Calculated properties

## (001)-oriented B20 AlPt surface (space group P213), slab thickness = 4.9 Å
SevenNet-0 (machine-learned potential) results
surface energy σ: 1.17 J m⁻²

## (100)-oriented C5Ta4W surface (space group I4/m), slab thickness = 14.1 Å
PBE results
surface energy σ: 1.91 J m⁻²

## (10-10)-oriented Mg5O6Zn surface (space group P31m), slab thickness = 5.0 Å
PBE results
surface energy σ: 1.36 J m⁻²

## Ti2NbN3 (space group Immm), (001) surface, 13.6 Å film
r2SCAN results
remark: doubtful: it includes the strain energy of another functional's geometry
surface energy σ: 2.78 J m⁻²

## Ru (space group Fm-3m), (001) surface, 21.0 Å film
EAM (force field) results
surface energy σ: 2.87 J m⁻²

## (10-10)-oriented hcp nickel surface (space group P63/mmc), slab thickness = 12.9 Å
r2SCAN results
remark: doubtful: it includes the strain energy of another functional's geometry
surface energy σ: 2.14 J m⁻²
measured: Ni (Fm-3m): mean surface energy = 1.94 J/m² (at melting point, in vacuum, zero creep)

## (11-20)-oriented ordered Hg0.5Zn0.5Te surface (space group R3m), slab thickness = 11.1 Å
WC results
remark: doubtful: it includes the strain energy of another functional's geometry
surface energy σ: 0.27 J m⁻²

## (100)-oriented ordered Hf0.25Ti0.75 surface (space group Imm2), slab thickness = 6.0 Å
PET-OMat-S (machine-learned potential) results
surface energy σ: 1.78 J m⁻²

## (110)-oriented D03 GeMn3 surface, slab thickness = 8.0 Å
PBEsol results
surface energy σ: 2.64 J m⁻²

## CoAs (space group Pnma), (010) surface, 3.5 Å film
r2SCAN+rVV10 results
remark: doubtful: it includes the strain energy of another functional's geometry
surface energy σ: 0.98 J m⁻²

## (11-20)-oriented ordered Mg0.5Zn0.5O surface (space group P3m1), slab thickness = 8.2 Å
rigid-ion Morse (force field) results
surface energy σ: 1.27 J m⁻²

## Pd2GeSi (space group Pmn21), (100) surface, 6.9 Å film
PBE results
surface energy σ: 1.14 J m⁻²

## (0001)-oriented C40 vanadium disilicide surface (space group P6422), slab thickness = 8.5 Å
PBEsol results
remark: doubtful: it includes the strain energy of another functional's geometry
surface energy σ: 2.48 J m⁻²

## (11-20)-oriented ordered CaCl1.5Br0.5 surface (space group P-6m2), slab thickness = 11.8 Å
PBEsol results
surface energy σ: 0.12 J m⁻²

## (001)-oriented barium cuprate surface (space group Cmcm), slab thickness = 8.0 Å
PBEsol results
surface energy σ: 0.61 J m⁻²

## (100)-oriented mercuric sulfate surface (space group Pmn21), slab thickness = 6.6 Å
r2SCAN results
surface energy σ: 0.39 J m⁻²

## (10-10)-oriented wurtzite indium(III) arsenide surface, slab thickness = 3.7 Å
PBEsol results
surface energy σ: 0.43 J m⁻²
measured: InAs (F-43m): surface energy = 0.43 J/m² (single crystal, (110) face, indentation)

## (110)-oriented InTi surface (space group P4/mmm), slab thickness = 4.2 Å
PBEsol results
surface energy σ: 1.44 J m⁻²

## (010)-oriented ordered GaAs0.25Sb0.75 surface (space group Cm), slab thickness = 8.5 Å
r2SCAN results
surface energy σ: 0.55 J m⁻²

## (110)-oriented AuGaLi2 surface (space group F-43m), slab thickness = 6.5 Å
LDA results
remark: doubtful: it includes the strain energy of another functional's geometry
surface energy σ: 1.19 J m⁻²

## RuIrGeSi (space group P4mm), (110) surface, 10.3 Å film
r2SCAN results
surface energy σ: 1.20 J m⁻²

## (11-20)-oriented As2BIn surface (space group P3m1), slab thickness = 3.8 Å
PBEsol results
surface energy σ: 0.20 J m⁻²

## (010)-oriented ordered W0.5Mo0.5 surface (space group Cmmm), slab thickness = 8.9 Å
LDA results
remark: doubtful: it includes the strain energy of another functional's geometry
surface energy σ: 3.42 J m⁻²

## (110)-oriented tetragonal zircon bismuth orthovanadate surface (space group I41/amd), slab thickness = 5.2 Å
PET-MAD-S 1.6 (machine-learned potential) results
surface energy σ: 0.51 J m⁻²